Relaxed structures from a DFT study of an N vacancy near the interface of Si2N2O on Si(001)

They can include metastable forms and reference structures, such as a clean host or a free molecule. Learned potentials proposed many of the starting structures, and made any amorphous part.

A periodic cell (H8N49O25Si161, charge -3), relaxed in r2SCAN:
243
Lattice="11.5491 0 0 0 11.5491 0 -0.0578 0.2343 28.0609" pbc="T T T"
O 7.345 7.53 0.077
N 11.34 0.226 0.166
N 3.519 3.327 0.337
Si 9.529 3.933 0.742
Si 6.567 11.529 0.744
Si 5.867 7.695 0.82
Si 1.391 7.806 0.849
Si 1.391 0.343 0.899
Si 5.105 3.706 0.942
Si 9.716 0.106 0.993
Si 10.506 7.828 0.972
Si 2.107 4.033 1.135
Si 1.905 9.82 2.034
Si 5.831 1.843 2.149
Si 5.578 5.752 2.144
Si 9.642 5.899 2.066
Si 5.956 9.669 2.107
Si 9.544 2.078 2.252
Si 1.933 6.016 2.322
Si 9.762 9.678 2.25
Si 1.688 2.103 2.407
Si 7.641 5.847 3.405
Si 3.9 9.769 3.374
Si 3.811 1.945 3.498
Si 7.648 2.017 3.606
Si 11.49 5.808 3.576
Si 7.79 9.631 3.564
Si 0.098 9.753 3.614
Si 11.375 2.049 3.736
Si 3.827 5.954 3.67
Si 7.694 0.044 4.911
Si 3.822 0.056 4.886
Si 3.823 3.91 4.874
Si 7.67 3.979 4.889
Si 7.677 7.715 4.912
Si 11.536 7.776 4.928
Si 3.864 7.911 4.92
Si 11.511 0.084 5.012
Si 11.479 3.97 5.031
Si 5.739 3.956 6.247
Si 1.92 0.079 6.302
Si 5.75 0.069 6.255
Si 9.573 0.054 6.333
Si 1.917 3.918 6.278
Si 9.542 3.96 6.329
Si 1.923 7.793 6.281
Si 5.763 7.81 6.303
Si 9.598 7.76 6.297
Si 1.905 2.009 7.649
Si 5.743 2.017 7.598
Si 1.916 5.843 7.625
Si 5.724 5.854 7.638
Si 9.571 2.009 7.653
Si 9.575 5.855 7.692
Si 1.889 9.707 7.657
Si 5.745 9.729 7.661
Si 9.562 9.681 7.677
Si 3.833 2.029 8.99
Si 7.639 2.005 9.002
Si 11.511 2.006 8.998
Si -0.013 5.815 9.002
Si 3.806 5.824 9.021
Si 7.633 5.836 9.031
Si 3.816 9.719 9.025
Si 7.643 9.719 9.05
Si 11.512 9.694 9.021
Si 11.523 7.736 10.348
Si 3.802 7.76 10.344
Si 3.813 0.128 10.368
Si 7.635 0.115 10.402
Si 11.51 0.095 10.369
Si 3.794 3.903 10.42
Si 7.635 3.894 10.407
Si 11.516 3.901 10.408
Si 7.619 7.768 10.371
Si 9.584 0.099 11.724
Si 1.891 0.163 11.725
Si 5.692 7.726 11.724
Si 9.579 7.734 11.663
Si 1.892 7.761 11.709
Si 5.705 0.125 11.769
Si 1.871 3.889 11.812
Si 5.712 3.867 11.788
Si 9.575 3.873 11.758
Si 1.876 9.747 12.97
Si 5.648 9.683 13.005
Si 9.58 9.666 12.975
Si 5.722 5.798 13.111
Si 9.527 5.835 13.053
Si 1.897 5.856 13.111
Si 9.617 1.965 13.181
Si 1.859 1.989 13.267
Si 5.69 1.998 13.258
Si 7.614 9.56 14.237
Si 11.516 9.823 14.299
Si 11.452 5.938 14.364
Si 3.728 9.702 14.38
Si 7.696 1.929 14.546
Si 3.831 5.77 14.506
Si 7.638 5.766 14.488
Si 3.76 1.961 14.722
Si 11.476 2.014 14.694
Si 11.465 7.94 15.611
Si 7.579 11.376 15.645
Si 7.544 7.749 15.741
Si 3.749 7.767 15.708
Si 11.511 4.145 15.843
Si 7.783 3.876 15.925
Si 3.727 11.446 15.975
Si 11.405 11.492 15.975
Si 3.779 3.97 16.083
Si 9.52 8.206 16.886
Si 1.787 7.776 16.996
Si 5.767 10.698 16.968
Si 5.6 8.183 17.077
Si 5.853 3.632 17.242
Si 9.322 11.123 17.167
Si 9.712 4.415 17.327
Si 1.766 4.542 17.314
Si 1.756 11.055 17.345
N 1.808 9.333 17.854
O 9.213 0.985 18.041
N 1.648 6.215 17.968
N 9.099 9.584 18.041
N 6.029 2.175 18.307
H 10.036 3.348 18.299
O 5.312 7.265 18.448
O 1.47 3.371 18.451
Si 9.779 6.594 18.458
N 6.289 4.679 18.62
N 1.761 0.465 18.838
Si 5.994 0.483 18.829
N 8.287 7.163 19.132
Si 5.471 5.954 19.415
Si 8.771 1.438 19.519
Si 1.753 2.11 19.456
Si 6.597 3.26 19.529
Si 8.339 8.861 19.486
Si 1.137 6.526 19.621
N 11.07 7.106 19.573
Si 1.897 9.426 19.591
N 4.763 11.096 19.723
N 7.396 0.489 19.934
N 3.383 1.984 19.92
H 7.918 6.674 19.941
N 8.199 3.011 19.989
N 4.07 5.126 19.961
O 6.863 9.376 19.996
Si 3.099 11.545 20.014
O 0.325 9.673 20.11
N 2.222 7.803 20.236
O 10.062 1.16 20.466
Si 4.059 3.361 20.613
Si 10.96 8.454 20.668
N 1.31 5.302 20.761
O 6.265 6.429 20.82
Si 5.537 9.969 20.81
N 0.785 2.482 20.948
O 5.668 3.146 20.87
N 9.341 8.886 20.896
Si 2.978 5.474 21.216
N 4.757 8.553 21.466
Si 7.433 0.341 21.645
Si 10.827 2.06 21.584
Si 8.408 3.263 21.698
Si 3.076 8.114 21.738
O 10.02 3.488 21.795
Si 1.324 3.9 21.768
N 3.037 3.876 21.854
H 7.674 4.439 22.142
Si 5.94 7.416 22.097
O -0.004 8.079 22.135
N 5.989 11.101 22.079
Si 2.562 11.016 22.214
Si 8.741 9.304 22.442
N 8.677 10.988 22.355
N 8.007 1.778 22.524
N 3.056 6.582 22.51
N 7.245 8.422 22.703
N 2.487 9.35 22.73
O 1.124 11.534 22.744
N 10.738 1.422 23.214
H 5.997 2.511 23.247
Si 5.196 0.239 23.404
Si 9.133 0.725 23.414
N 5.167 1.959 23.399
N 0.817 4.289 23.437
O 3.625 11.487 23.355
N 5.407 6.368 23.456
H 6.918 8.696 23.632
Si 11.133 8.042 23.691
Si 0.813 1.103 23.868
N 2.198 2.142 23.946
O 7.961 6.037 23.878
N 9.803 9.148 23.868
Si 3.795 5.96 23.968
N 10.525 6.496 23.959
Si 3.878 2.571 24.291
N 3.53 4.297 24.416
Si 11.337 5.115 24.445
Si 2.2 9.38 24.432
Si 1.914 3.688 24.645
Si 6.537 5.962 24.619
N 0.968 8.16 24.708
Si 9.218 5.925 24.844
H 1.645 10.621 24.868
N 8.578 11.576 24.917
N 9.9 4.347 25.037
N 5.657 11.329 24.98
O 6.562 4.478 25.258
Si 9.264 10.039 25.25
H 5.29 10.434 25.285
O 0.579 0.726 25.435
N 3.26 6.755 25.413
O 3.5 9.293 25.499
Si 1.562 7.002 25.835
O 6.45 7.135 25.753
N 0.681 5.574 25.894
N 4.132 2.046 25.959
Si 5.465 1.003 26.147
O 8.134 9.177 26.057
N 6.9 1.98 26.176
N 9.815 1.742 26.345
N 1.65 3.266 26.315
O 8.912 6.663 26.261
O 10.464 10.478 26.268
Si 8.28 0.979 26.381
Si 11.003 0.477 26.541
Si 9.791 3.433 26.471
Si 3.582 8.026 26.546
Si 6.911 3.639 26.63
Si 7.717 7.718 26.592
Si 2.947 2.436 27.131
Si 0.825 4.441 27.258
N 2.022 7.787 27.315
N 8.404 3.905 27.383
O 5.805 4.23 27.604
O 4.74 8.172 27.638
H 10.004 8.217 27.634
O 5.42 11.761 27.573
N 10.822 3.988 27.71
O 2.391 1.023 27.77
N 8.155 0.286 28.01

A periodic cell (H8N49O25Si161, charge -1), relaxed in r2SCAN:
243
Lattice="11.5491 0 0 0 11.5491 0 -0.0578 0.2343 28.0609" pbc="T T T"
O 7.349 7.53 0.081
N 11.342 0.223 0.17
N 3.523 3.332 0.357
Si 9.53 3.932 0.729
Si 6.559 11.525 0.727
Si 5.869 7.697 0.805
Si 1.398 7.809 0.845
Si 1.391 0.348 0.894
Si 5.111 3.716 0.935
Si 9.717 0.107 0.984
Si 10.501 7.83 0.968
Si 2.098 4.035 1.129
Si 1.911 9.822 2.035
Si 5.838 1.847 2.146
Si 5.57 5.762 2.147
Si 9.638 5.899 2.069
Si 5.966 9.665 2.109
Si 9.771 9.682 2.248
Si 9.544 2.076 2.252
Si 1.934 6.013 2.323
Si 1.685 2.105 2.409
Si 7.639 5.845 3.417
Si 3.901 9.771 3.383
Si 3.813 1.933 3.495
Si 7.65 2.014 3.611
Si 11.491 5.801 3.579
Si 7.796 9.625 3.568
Si 0.104 9.756 3.613
Si 11.374 2.055 3.743
Si 3.824 5.954 3.672
Si 7.702 0.041 4.91
Si 3.825 0.057 4.888
Si 3.83 3.907 4.863
Si 7.673 3.973 4.891
Si 7.683 7.713 4.911
Si -0.01 7.776 4.917
Si 3.862 7.907 4.916
Si 11.515 0.083 5.009
Si 11.48 3.97 5.037
Si 5.74 3.953 6.244
Si 1.922 0.077 6.3
Si 5.755 0.065 6.253
Si 1.925 3.911 6.27
Si 9.543 3.959 6.331
Si 1.922 7.793 6.278
Si 5.765 7.808 6.298
Si 9.604 7.754 6.296
Si 9.579 11.6 6.333
Si 1.911 2.006 7.648
Si 5.75 2.016 7.598
Si 1.928 5.835 7.622
Si 5.726 5.85 7.641
Si 9.572 2.006 7.654
Si 9.58 5.851 7.699
Si 1.889 9.703 7.663
Si 5.752 9.727 7.663
Si 9.569 9.679 7.685
Si 3.836 2.023 8.988
Si 7.643 2.003 9.001
Si 11.515 2.003 8.993
Si -0.002 5.806 8.997
Si 3.812 5.821 9.021
Si 7.637 5.838 9.036
Si 3.82 9.714 9.024
Si 11.517 9.689 9.027
Si 7.646 9.718 9.054
Si -0.018 7.726 10.341
Si 3.807 7.756 10.343
Si 3.819 0.128 10.366
Si 7.639 0.116 10.402
Si 11.512 0.094 10.365
Si 3.802 3.899 10.416
Si 7.64 3.891 10.404
Si 11.523 3.894 10.403
Si 7.622 7.768 10.372
Si 9.589 0.097 11.725
Si 1.894 0.156 11.725
Si 5.696 7.727 11.727
Si 9.586 7.729 11.658
Si 1.898 7.756 11.71
Si 5.708 0.122 11.775
Si 1.878 3.884 11.815
Si 5.718 3.866 11.791
Si 9.58 3.873 11.759
Si 1.879 9.741 12.97
Si 5.652 9.681 13.009
Si 9.589 9.662 12.971
Si 5.727 5.797 13.113
Si 9.531 5.834 13.052
Si 1.902 5.853 13.114
Si 9.621 1.962 13.182
Si 1.866 1.983 13.268
Si 5.695 1.997 13.262
Si 7.623 9.555 14.23
Si -0.028 9.823 14.298
Si 11.454 5.94 14.362
Si 3.731 9.701 14.379
Si 7.702 1.926 14.544
Si 3.836 5.767 14.504
Si 7.643 5.763 14.485
Si 3.765 1.957 14.719
Si 11.482 2.013 14.688
Si 11.47 7.942 15.612
Si 7.588 11.368 15.641
Si 7.55 7.747 15.739
Si 3.751 7.765 15.706
Si 11.512 4.149 15.841
Si 7.786 3.873 15.925
Si 3.731 11.44 15.976
Si 11.409 11.492 15.973
Si 3.782 3.966 16.083
Si 9.523 8.203 16.889
Si 1.79 7.775 17
Si 5.773 10.697 16.968
Si 5.604 8.177 17.077
Si 5.856 3.632 17.248
Si 9.326 11.121 17.171
Si 9.714 4.408 17.331
Si 1.766 4.542 17.319
Si 1.759 11.055 17.35
N 1.811 9.332 17.848
O 9.216 0.984 18.036
N 1.649 6.215 17.963
N 9.103 9.58 18.034
N 6.032 2.175 18.299
H 10.045 3.332 18.288
O 1.466 3.365 18.442
O 5.314 7.262 18.442
Si 9.781 6.589 18.462
N 6.291 4.679 18.616
N 1.761 0.465 18.833
Si 5.998 0.484 18.831
N 8.287 7.162 19.125
Si 5.472 5.953 19.416
Si 8.776 1.437 19.518
Si 1.751 2.108 19.456
Si 6.601 3.258 19.529
Si 8.339 8.859 19.486
Si 1.139 6.525 19.623
N 11.071 7.103 19.568
Si 1.898 9.426 19.592
N 4.765 11.095 19.714
N 7.4 0.488 19.929
N 3.383 1.983 19.913
H 7.912 6.673 19.932
N 8.205 3.011 19.984
N 4.071 5.123 19.957
O 6.861 9.376 19.982
Si 3.103 11.549 20.012
O 0.324 9.671 20.1
N 2.224 7.802 20.231
O 10.066 1.156 20.463
Si 4.06 3.358 20.611
Si 10.96 8.455 20.666
N 1.313 5.299 20.757
O 6.266 6.428 20.817
Si 5.538 9.967 20.805
N 0.787 2.48 20.946
O 5.67 3.14 20.866
N 9.341 8.885 20.893
Si 2.982 5.472 21.216
N 4.758 8.552 21.461
Si 7.435 0.341 21.643
Si 10.829 2.058 21.583
Si 8.412 3.265 21.696
Si 3.077 8.114 21.736
O 10.025 3.487 21.793
Si 1.326 3.898 21.765
N 3.04 3.872 21.853
H 7.678 4.441 22.139
Si 5.941 7.416 22.095
O -0.004 8.078 22.131
N 5.989 11.102 22.072
Si 2.565 11.018 22.212
Si 8.741 9.303 22.44
N 8.677 10.987 22.356
N 8.01 1.778 22.519
N 3.056 6.581 22.508
N 7.244 8.424 22.698
N 2.488 9.351 22.726
O 1.127 11.536 22.741
N 10.741 1.422 23.216
H 6.001 2.513 23.239
Si 5.199 0.238 23.399
Si 9.135 0.725 23.41
N 5.175 1.958 23.406
N 0.819 4.288 23.438
O 3.627 11.49 23.354
N 5.406 6.371 23.457
H 6.904 8.717 23.617
Si 11.132 8.041 23.687
Si 0.816 1.102 23.866
O 7.96 6.04 23.883
N 9.803 9.147 23.868
N 2.202 2.14 23.951
Si 3.795 5.962 23.966
N 10.525 6.495 23.959
Si 3.883 2.574 24.287
N 3.533 4.298 24.416
Si 11.336 5.113 24.441
Si 2.199 9.383 24.427
Si 1.919 3.687 24.64
Si 6.535 5.961 24.619
N 0.968 8.163 24.706
Si 9.218 5.926 24.846
H 1.646 10.623 24.868
N 8.582 11.577 24.92
N 9.9 4.345 25.041
N 5.659 11.327 24.978
Si 9.265 10.036 25.249
O 6.563 4.474 25.258
H 5.292 10.431 25.281
O 0.58 0.729 25.438
N 3.256 6.753 25.417
O 3.498 9.294 25.5
Si 1.557 7.005 25.83
O 6.445 7.127 25.765
N 0.673 5.58 25.897
N 4.136 2.054 25.964
Si 5.461 1.002 26.141
O 8.135 9.177 26.062
N 6.899 1.977 26.191
N 1.658 3.273 26.32
O 8.914 6.662 26.267
O 10.459 10.475 26.279
Si 8.279 0.976 26.378
N 9.814 1.738 26.363
Si 11.002 0.472 26.536
Si 9.792 3.431 26.469
Si 3.579 8.027 26.539
Si 6.911 3.641 26.626
Si 7.717 7.716 26.588
Si 2.953 2.442 27.13
Si 0.823 4.447 27.248
N 2.017 7.789 27.316
N 8.405 3.904 27.387
O 5.817 4.247 27.609
O 4.73 8.175 27.646
H 10.012 8.209 27.628
O 5.408 11.753 27.57
N 10.825 3.985 27.715
O 2.4 1.033 27.783
N 8.149 0.282 28.02

A periodic cell (H8N49O25Si161, charge -1), relaxed in r2SCAN:
243
Lattice="11.5491 0 0 0 11.5491 0 -0.0578 0.2343 28.0609" pbc="T T T"
O 7.362 7.48 0.106
N 11.299 0.212 0.155
N 3.478 3.309 0.325
Si 6.503 11.431 0.598
Si 9.468 3.88 0.692
Si 1.355 0.32 0.876
Si 5.076 3.666 0.897
Si 5.899 7.602 0.874
Si 1.354 7.757 0.907
Si 9.674 0.077 0.968
Si 10.466 7.794 0.993
Si 2.056 4.008 1.109
Si 1.881 9.801 2.037
Si 5.782 1.769 2.063
Si 9.61 5.846 2.064
Si 5.947 9.629 2.086
Si 9.505 2.043 2.235
Si 5.584 5.676 2.178
Si 9.743 9.664 2.25
Si 1.652 2.078 2.393
Si 1.916 5.962 2.353
Si 7.639 5.797 3.444
Si 3.886 9.752 3.373
Si 3.79 1.908 3.469
Si 7.595 1.971 3.563
Si 11.465 5.765 3.588
Si 7.771 9.616 3.564
Si 0.079 9.747 3.616
Si 11.343 2.038 3.729
Si 3.822 5.917 3.679
Si 3.823 0.044 4.88
Si 3.828 3.873 4.865
Si 7.66 3.918 4.888
Si 7.674 7.698 4.907
Si 11.526 7.76 4.912
Si 3.862 7.888 4.909
Si 7.689 11.58 4.906
Si 11.504 0.078 5.01
Si 11.467 3.941 5.044
Si 1.922 0.08 6.293
Si 5.752 0.067 6.259
Si 9.571 0.053 6.334
Si 1.922 3.897 6.27
Si 5.738 3.937 6.253
Si 9.533 3.931 6.336
Si 1.919 7.788 6.271
Si 5.764 7.804 6.302
Si 9.598 7.752 6.296
Si 5.764 2.014 7.621
Si 1.937 5.832 7.616
Si 5.737 5.846 7.646
Si 1.923 2.003 7.659
Si 9.582 1.999 7.676
Si 9.583 5.842 7.691
Si 1.901 9.709 7.654
Si 5.764 9.73 7.669
Si 9.577 9.684 7.686
Si -0.016 2.013 9.01
Si 3.849 2.036 9.005
Si 7.662 2.017 9.031
Si 0.009 5.814 8.992
Si 3.822 5.831 9.023
Si 7.655 5.846 9.044
Si -0.015 9.713 9.022
Si 3.831 9.732 9.026
Si 7.663 9.734 9.065
Si 0.014 7.748 10.324
Si 3.831 7.775 10.34
Si -0.009 0.11 10.385
Si 3.843 0.142 10.383
Si 7.671 0.13 10.43
Si 0.002 3.914 10.415
Si 3.823 3.92 10.431
Si 7.675 3.915 10.435
Si 7.659 7.782 10.378
Si 1.924 0.185 11.749
Si 1.923 7.787 11.706
Si 5.727 7.753 11.72
Si 9.638 7.772 11.655
Si 5.735 0.149 11.795
Si 9.627 0.129 11.76
Si 1.903 3.92 11.837
Si 5.742 3.904 11.809
Si 9.627 3.915 11.794
Si 5.702 9.699 13.012
Si 9.645 9.688 12.999
Si 1.916 9.764 12.984
Si 5.76 5.845 13.126
Si 1.938 5.903 13.128
Si 9.621 5.903 13.067
Si 9.674 2.002 13.223
Si 1.905 2.021 13.295
Si 5.734 2.038 13.279
Si 7.67 9.595 14.244
Si 0.029 9.853 14.339
Si 7.714 5.859 14.446
Si -0.022 6.019 14.429
Si 3.783 9.711 14.372
Si 3.864 5.837 14.524
Si 7.741 1.989 14.566
Si 3.809 2.013 14.745
Si -0.006 2.052 14.745
Si 7.642 11.416 15.643
Si 0.017 8.02 15.722
Si 3.782 7.821 15.764
Si 7.604 7.797 15.766
Si 7.883 4 15.871
Si 0.051 4.212 15.892
Si 3.792 11.458 15.941
Si 11.49 11.509 16.031
Si 3.832 4.052 16.105
Si 9.569 8.267 16.926
Si 5.826 10.722 16.965
Si 5.65 8.226 17.112
Si 5.968 3.855 17.176
Si 1.883 7.88 17.173
Si 9.373 11.16 17.186
Si 9.777 4.492 17.336
Si 1.834 4.618 17.411
Si 1.889 11.036 17.376
O 9.296 1.05 18.01
N 6.264 2.388 18.119
N 1.729 6.294 18.083
N 1.969 9.414 18.064
N 9.092 9.635 18.06
H 10.069 3.391 18.273
O 1.553 3.396 18.508
Si 9.821 6.654 18.5
O 5.324 7.363 18.509
Si 6.052 0.743 18.649
N 6.344 4.837 18.606
N 2.119 0.535 18.77
N 8.298 7.2 19.118
Si 3.86 0.485 19.403
Si 6.716 3.394 19.448
Si 8.81 1.49 19.482
Si 1.84 2.121 19.504
Si 5.529 6.056 19.476
Si 8.284 8.899 19.49
N 11.082 7.146 19.643
Si 1.162 6.618 19.73
N 7.402 0.561 19.823
N 3.95 10.359 19.843
H 7.946 6.708 19.935
O 6.761 9.384 19.925
Si 2.009 9.614 19.885
N 3.494 2.122 19.954
N 8.287 3.078 19.959
O 0.278 9.734 20.008
N 4.141 5.216 20.064
N 2.215 7.898 20.42
O 10.071 1.145 20.45
Si 4.18 3.485 20.67
Si 10.949 8.555 20.673
Si 5.324 9.799 20.723
O 5.786 3.211 20.789
N 1.324 5.313 20.787
O 6.386 6.423 20.872
N 9.299 8.901 20.903
N 0.826 2.43 20.962
Si 2.977 5.49 21.278
Si 7.352 0.322 21.528
Si 10.835 2.023 21.586
N 4.766 8.388 21.57
Si 8.426 3.261 21.688
O 10.047 3.452 21.811
Si 1.34 3.882 21.769
N 5.841 11.127 21.793
N 3.056 3.877 21.862
Si 3.099 8.043 21.93
Si 2.223 10.631 22.058
H 7.732 4.449 22.157
Si 5.97 7.337 22.18
O 0.005 8.259 22.173
N 8.542 10.963 22.328
O 3.401 11.704 22.412
N 7.952 1.761 22.453
Si 8.688 9.288 22.45
N 2.979 6.508 22.635
N 7.211 8.418 22.755
O 0.961 11.263 22.871
Si 4.89 0.271 23.02
N 2.667 9.261 23.02
N 10.69 1.351 23.194
N 5.03 1.977 23.244
H 5.958 2.384 23.301
Si 9.042 0.692 23.363
N 0.783 4.228 23.425
N 5.378 6.272 23.498
H 6.784 8.872 23.564
Si 11.127 8.106 23.725
Si 0.755 0.978 23.857
N 2.139 2.044 23.931
O 7.94 6.034 23.896
N 10.544 6.522 23.928
N 9.75 9.156 23.884
Si 3.759 5.892 24.044
Si 3.815 2.541 24.256
Si 11.323 5.11 24.406
N 3.449 4.233 24.455
Si 1.84 3.594 24.641
Si 6.524 5.882 24.642
Si 2.242 9.395 24.649
N 5.225 11.322 24.643
Si 9.226 5.954 24.823
N 0.905 8.244 24.844
H 5.108 10.361 24.944
N 8.468 11.538 24.886
N 9.877 4.359 25.004
H 1.881 10.736 25.002
O 6.543 4.37 25.202
Si 9.17 10.015 25.253
O 0.521 0.661 25.438
N 3.216 6.718 25.464
O 6.425 7.004 25.829
O 3.49 9.25 25.758
N 4.09 2.011 25.93
N 0.647 5.546 25.875
Si 1.507 6.989 25.871
Si 5.363 0.881 25.965
N 6.809 1.88 26.107
O 8.033 9.147 26.056
Si 8.225 0.944 26.34
N 9.757 1.716 26.302
N 1.584 3.203 26.32
O 8.935 6.681 26.251
O 10.345 10.469 26.297
Si 9.741 3.413 26.414
Si 10.935 0.45 26.528
Si 6.843 3.542 26.579
Si 7.689 7.67 26.601
Si 3.553 7.903 26.67
Si 2.916 2.402 27.109
Si 0.769 4.41 27.23
N 8.339 3.831 27.341
O 5.456 11.533 27.344
N 1.976 7.672 27.399
O 5.761 4.185 27.555
H 10.008 8.192 27.645
N 10.76 3.965 27.675
O 2.388 0.988 27.777
O 4.707 7.981 27.764
N 8.117 0.256 27.984

A periodic cell (H8N49O25Si161, net moment 1 μB), relaxed in r2SCAN:
243
Lattice="11.5491 0 0 0 11.5491 0 -0.0578 0.2343 28.0609" pbc="T T T"
O 7.34 7.522 0.08
N 11.347 0.228 0.159
N 3.521 3.336 0.355
Si 9.526 3.931 0.732
Si 6.561 11.526 0.724
Si 5.861 7.702 0.806
Si 1.395 0.347 0.892
Si 5.112 3.721 0.93
Si 1.391 7.812 0.855
Si 9.723 0.11 0.981
Si 10.497 7.831 0.969
Si 2.098 4.035 1.134
Si 1.911 9.825 2.038
Si 5.839 1.85 2.139
Si 5.567 5.766 2.145
Si 9.636 5.9 2.07
Si 5.968 9.669 2.109
Si 9.772 9.686 2.247
Si 9.547 2.076 2.253
Si 1.933 6.014 2.326
Si 1.686 2.103 2.41
Si 7.637 5.848 3.416
Si 3.904 9.775 3.384
Si 3.817 1.936 3.493
Si 7.651 2.016 3.608
Si 11.489 5.802 3.58
Si 7.799 9.629 3.568
Si 0.104 9.759 3.614
Si 11.376 2.058 3.745
Si 3.824 5.955 3.673
Si 7.704 0.045 4.91
Si 3.83 0.061 4.889
Si 3.834 3.908 4.863
Si 7.675 3.976 4.888
Si 7.686 7.716 4.91
Si -0.008 7.779 4.916
Si 3.866 7.91 4.916
Si 11.517 0.087 5.011
Si 11.483 3.973 5.038
Si 5.745 3.957 6.245
Si 1.926 0.081 6.299
Si 5.76 0.07 6.255
Si 9.582 0.055 6.333
Si 1.929 3.914 6.269
Si 9.545 3.963 6.33
Si 1.926 7.796 6.277
Si 5.77 7.812 6.298
Si 9.607 7.757 6.296
Si 1.917 2.01 7.647
Si 5.758 2.021 7.601
Si 1.934 5.839 7.62
Si 5.733 5.854 7.643
Si 9.577 2.011 7.655
Si 9.585 5.855 7.699
Si 1.895 9.707 7.661
Si 5.759 9.732 7.664
Si 9.574 9.683 7.684
Si 3.842 2.029 8.988
Si 7.652 2.01 9.005
Si 11.522 2.008 8.992
Si 0.005 5.81 8.995
Si 3.818 5.825 9.02
Si 7.646 5.843 9.038
Si 3.825 9.719 9.023
Si 11.523 9.694 9.025
Si 7.653 9.723 9.054
Si -0.008 7.731 10.338
Si 3.814 7.761 10.341
Si 3.827 0.132 10.364
Si 7.65 0.121 10.404
Si 11.52 0.099 10.363
Si -0.017 3.9 10.402
Si 3.81 3.905 10.416
Si 7.652 3.898 10.409
Si 7.634 7.775 10.374
Si 9.6 0.103 11.727
Si 1.901 0.163 11.722
Si 5.705 7.731 11.724
Si 9.6 7.737 11.66
Si 1.906 7.763 11.707
Si 5.715 0.127 11.771
Si 1.885 3.891 11.814
Si 5.726 3.873 11.79
Si 9.596 3.882 11.765
Si 1.889 9.749 12.968
Si 5.665 9.686 13.004
Si 9.609 9.669 12.976
Si 5.738 5.804 13.111
Si 9.548 5.846 13.058
Si 1.909 5.862 13.113
Si 9.636 1.967 13.184
Si 1.875 1.989 13.265
Si 5.707 2.002 13.258
Si 7.636 9.554 14.221
Si -0.007 9.837 14.312
Si 11.47 5.96 14.374
Si 3.742 9.706 14.373
Si 7.713 1.929 14.539
Si 3.844 5.776 14.499
Si 7.655 5.765 14.482
Si 3.775 1.967 14.712
Si 11.497 2.018 14.693
Si 11.492 7.964 15.636
Si 7.619 11.368 15.628
Si 7.566 7.749 15.731
Si 3.77 7.773 15.703
Si -0.033 4.158 15.838
Si 7.791 3.874 15.92
Si 3.766 11.45 15.966
Si 11.441 11.503 15.997
Si 3.79 3.975 16.077
Si 9.53 8.215 16.889
Si 5.805 10.686 16.944
Si 1.826 7.779 17.015
Si 5.623 8.173 17.07
Si 5.861 3.642 17.241
Si 9.345 11.123 17.174
Si 9.716 4.407 17.326
Si 1.772 4.549 17.304
Si 1.819 11.079 17.359
N 1.865 9.359 17.895
O 9.226 0.997 18.025
N 1.661 6.218 17.978
N 9.104 9.585 18.046
N 6.032 2.176 18.299
H 10.053 3.345 18.297
O 1.473 3.362 18.435
Si 9.762 6.584 18.445
O 5.309 7.265 18.44
N 6.285 4.68 18.623
Si 6.051 0.479 18.792
N 1.848 0.455 18.879
N 8.268 7.157 19.11
Si 5.481 5.966 19.42
Si 8.793 1.446 19.508
Si 1.714 2.136 19.47
Si 6.61 3.259 19.524
Si 8.316 8.854 19.478
Si 1.113 6.512 19.624
N 11.049 7.091 19.573
Si 1.758 9.376 19.603
N 4.771 11.126 19.702
N 7.423 0.485 19.915
H 7.914 6.671 19.928
Si 3.246 0.275 20.029
N 3.374 2.042 19.951
N 8.211 3.013 19.983
N 4.077 5.139 19.983
O 6.834 9.381 19.96
O 0.229 9.675 20.097
N 2.182 7.819 20.252
O 10.084 1.159 20.449
Si 4.088 3.421 20.65
Si 10.899 8.42 20.687
N 1.306 5.3 20.764
O 6.264 6.448 20.822
Si 5.537 9.975 20.808
N 0.784 2.491 20.948
O 5.682 3.142 20.868
N 9.288 8.847 20.909
Si 2.968 5.483 21.232
N 4.738 8.564 21.457
Si 7.455 0.343 21.63
Si 10.825 2.053 21.589
Si 8.416 3.267 21.697
Si 3.067 8.112 21.75
O 10.029 3.486 21.793
Si 1.317 3.905 21.788
N 3.033 3.887 21.867
H 7.682 4.444 22.138
Si 5.925 7.423 22.106
O -0.023 8.085 22.138
N 6.002 11.116 22.052
Si 2.552 10.972 22.156
N 8.689 10.985 22.348
N 8.021 1.776 22.512
N 3.042 6.588 22.517
Si 8.716 9.3 22.458
N 7.206 8.45 22.715
N 2.458 9.341 22.726
O 1.145 11.577 22.656
N 10.748 1.408 23.209
O 3.637 11.497 23.234
H 6.021 2.514 23.304
Si 5.2 0.255 23.374
Si 9.138 0.719 23.416
N 5.17 1.976 23.391
N 0.81 4.278 23.446
N 5.393 6.371 23.456
H 6.855 8.754 23.625
Si 11.113 8.04 23.7
Si 0.831 1.092 23.847
N 2.212 2.137 23.946
O 7.952 6.049 23.87
N 9.782 9.139 23.877
Si 3.787 5.967 23.982
N 10.52 6.49 23.955
Si 3.887 2.584 24.298
N 3.522 4.304 24.424
Si 11.328 5.111 24.449
Si 2.175 9.385 24.433
Si 6.531 5.964 24.616
Si 1.912 3.68 24.653
N 0.948 8.172 24.717
Si 9.207 5.924 24.84
H 1.639 10.652 24.811
N 8.569 11.573 24.916
N 9.89 4.344 25.037
N 5.622 11.336 24.952
O 6.565 4.475 25.248
Si 9.253 10.035 25.259
H 5.282 10.43 25.256
O 0.581 0.716 25.415
N 3.247 6.772 25.415
O 3.469 9.312 25.503
Si 1.548 7.008 25.84
O 6.438 7.132 25.757
N 0.677 5.573 25.894
N 4.139 2.06 25.966
Si 5.459 1 26.137
O 8.123 9.181 26.072
N 6.896 1.976 26.177
N 9.817 1.738 26.342
N 1.651 3.263 26.324
O 8.905 6.663 26.258
O 10.459 10.478 26.269
Si 8.28 0.98 26.379
Si 11.008 0.474 26.528
Si 9.787 3.43 26.469
Si 3.566 8.042 26.547
Si 6.907 3.64 26.622
Si 7.708 7.715 26.59
Si 2.954 2.442 27.138
Si 0.82 4.442 27.255
N 2.008 7.794 27.321
N 8.4 3.897 27.386
O 5.808 4.248 27.596
O 4.727 8.191 27.64
H 10.012 8.208 27.626
O 5.419 11.739 27.555
N 10.819 3.987 27.711
O 2.408 1.027 27.78
N 8.153 0.29 28.016
